| Compound | Space group | Functional | Remark | Formation energy per atom [eV per atom] |
|---|---|---|---|---|
| HfCoNiSi2 | #5 | GGA-PBE | - | -0.75 |
| YMnBi2 | #139 | MACE-MPA-0 (machine-learned potential) | - | -0.28 |
| In3Ga | #65 | GGA-PBE | - | 0.02 |
| perovskite RbMnF3 | Pm-3m | RPBE | doubtful: it includes the strain energy of another functional's geometry | -2.50 |
| Ba2SnTiO6 | P4/mmm | GGA-PBEsol | - | -2.73 |
| Hf3CN2 | #12 | optB88-vdW | - | -1.87 |
| Ga2NI | #156 | r2SCAN meta-GGA | doubtful: it includes the strain energy of another functional's geometry | 0.07 |
| BaCaHf2O6 | #121 | GGA-PBE | - | -3.33 |
| Pb3Ti2SnO9 | #8 | r2SCAN meta-GGA | - | -2.25 |
| TlVC2 | R3m | PET-OMat-S (machine-learned potential) | - | 0.98 |
| Lu2Fe3Si5 | #72 | PET-OMat-S (machine-learned potential) | - | -0.68 |
| Cd2SeTe | #166 | GGA-PBE | doubtful: it includes the strain energy of another functional's geometry | -0.36 |